Simulation summary

## monoclinic BrSeV in P21/m, P = 2 GPa
revTPSS results
largest single-site spin moment (m_max): 1.921 Bohr magnetons